{"compound": "bare r-SnO₂(110) (r = rutile)", "system": "reaction Sn(tfac)4* + 4 H* (on O) → Sn vacancy holding 4 H + Sn(tfac)4(g) (tfac = trifluoroacetylacetonate) at a top Sn atom (originally bonded to 5 O), A = 1.29 nm² per surface cell", "method": "r²SCAN+rVV10", "remark": "not checked against measurements; a state may be metastable; crowded by its periodic images; sensitive to the slab's thickness", "etch product desorption energy [eV]": 3.72}
{"compound": "fluorinated (1̄11) facet of m-ZrO₂ carrying 18.0 F per square nanometre", "system": "reaction Zr(Me2amd)* + 3 F* → Zr vacancy + ZrF3(Me2amd)(g) (Me2amd = N,N'-dimethylacetamidinate) at a top Zr atom (originally bonded to 6 F; already out on the surface, 6.4 Å from its lattice site), 1.33 nm² supercell with the surface rebuilt", "method": "HSE06-D3(BJ)//r²SCAN+rVV10", "remark": "not checked against measurements; includes a rearrangement of the surface; the surface has many rebuilt forms, and lower ones may exist; the surface is metastable, as it has a lower form", "etch product desorption energy [eV]": 3.03}